When Nb₃Ge₂ [#127] is calculated with r2SCAN, the formation energy is -0.5 eV/atom.
We ran r2SCAN on ordered Sr₀.₇₅Ca₀.₂₅O [#221] and found that its formation energy is -3.0 eV/atom.
When LuAP (LuAP) is calculated with r2SCAN+rVV10, the formation energy is -3.7 eV/atom.
We ran r2SCAN on V2PdN [P63/mmc] and found that its formation energy is -0.8 eV/atom.
When yttrium carbodiimide (Y₂(CN₂)₃) [#167] is calculated with r2SCAN, the formation energy is -0.9 eV/atom.
When HP-bismuth(III) oxide is calculated with HSE06, the formation energy is -1.1 eV/atom. In experiments on Bi2O3 (monoclinic, P21/c), the formation enthalpy is -574 kJ/mol (298 K).
When Zn₃SbI₂Cl [#6] is calculated with r2SCAN+rVV10, the formation energy is -0.6 eV/atom.
When marcasite iron(II) disulfide [#58] is calculated with r2SCAN+rVV10, the formation energy is -0.6 eV/atom. Experimentally, it has a formation enthalpy of -169.4 kJ/mol (marcasite, 298 K).
When cobalt monoboride (CoB) [#62] is calculated with r2SCAN, the formation energy is -0.3 eV/atom.
When Sc2HfO5 [Cmcm] is calculated with r2SCAN, the formation energy is -3.8 eV/atom.
When strontium pyroniobate (Sr₂Nb₂O₇) [#63] is calculated with r2SCANh, the formation energy is -3.2 eV/atom.
When URuSi [#62] is calculated with r2SCAN, the formation energy is -0.7 eV/atom.
We ran HSE06 on AgSnF₆ [#2] and found that its formation energy is -2.0 eV/atom.
We ran HSE06+D3 on ordered CdTe₀.₂S₀.₈ [#82] and found that its formation energy is -0.7 eV/atom.
When DyAlCO [#166] is calculated with r2SCAN+rVV10, the formation energy is -1.9 eV/atom.
We ran r2SCAN on YCu₄Zn [#187] and found that its formation energy is -0.2 eV/atom.
When Y₃GaO₆ [#36] is calculated with r2SCAN+rVV10, the formation energy is -3.5 eV/atom.
When SrNi₃Ge₂ [#194] is calculated with r2SCAN, the formation energy is -0.5 eV/atom.
We ran r2SCAN+rVV10 on InTe₃ [#63] and found that its formation energy is -0.2 eV/atom.
When Sc₂PbS [#166] is calculated with r2SCAN, the formation energy is -1.3 eV/atom.
When Rb₃Tl₃Bi₂ [#63] is calculated with r2SCAN, the formation energy is -0.3 eV/atom.
We ran r2SCAN+rVV10 on Rb₂HgSnS₄ [#5] and found that its formation energy is -0.9 eV/atom.
When LaMg₃Ga₂ [#191] is calculated with r2SCAN, the formation energy is -0.3 eV/atom.
We ran r2SCAN on Mg₂InCr₃S₈ [#166] and found that its formation energy is -1.2 eV/atom.